formula & system & functional & ionisation energy [eV] \\
\hline
diamond (C) & (111) facet, 10.3 Å film with H-terminated surfaces & DFT-PBE & 3.51 \\